Computed values

Task: estimate the r2SCAN molecular dynamics result for the recoil ejection of As from the surface of bare In0.5Ga0.5As(110) (kick 25° from the outward normal at a random open azimuth to the As atom, which has 2 As-In and 1 As-Ga bonds to the surface and is outermost, 1.46 nm² cell at 0 K, one trajectory after a recoil of 7.719 eV).
Answer: magnetisation integrated within the As's atomic spheres at t = 156.65 fs 1.19 μB, magnetisation integrated within the As's atomic spheres at t = 197.37 fs 1.23 μB and magnetisation integrated within the As's atomic spheres at t = 252.64 fs 1.26 μB